DFT results

According to r2SCAN, a neutral Ni vacancy defect (site 1 of 2) in Ni3Ag3Sn2 (Pmm2) (32-site supercell) has a mean outward shift of the defect site's first shell of neighbours of 0.019 Å and a largest shift of a host atom of 0.207 Å.
According to r2SCAN, a neutral Pd antisite on the Ru site in Nb2RuPd5 (Pbam) (32-site supercell) has a mean outward shift of the defect site's first shell of neighbours of 0.024 Å and a largest shift of a host atom of 0.104 Å.
At the r2SCAN level, a neutral Y vacancy (next to 4 As and 2 Sb) in Y4As3Sb (Cmmm) (32-atom cell) shows a mean outward shift of the defect site's first shell of neighbours of -0.033 Å and a largest shift of a host atom of 0.232 Å.
According to r2SCAN, a neutral Si vacancy defect (site 2 of 3) in Ca2IrPt3Si4 (P-4m2) (30-site supercell) has a mean outward shift of the defect site's first shell of neighbours of 0.002 Å and a largest shift of a host atom of 0.052 Å.